According to HSE06-D3(BJ)//r²SCAN+rVV10, the etch step (*O)3Si(OH) + HCl(g) → (*O)3SiCl + H2O(g) (HCl replacing OH) on α-quartz SiO2(10-10) with 7.6 vicinal silanols per nm² (1.31 nm² supercell) (remark: r2SCAN+rVV10 missed its lab check on barriers) has an activation barrier (from the adsorbed state) of 1.41 eV, a transition-state energy (relative to the separated reactants) of 1.00 eV and a reverse barrier (from the adsorbed products) of 1.08 eV.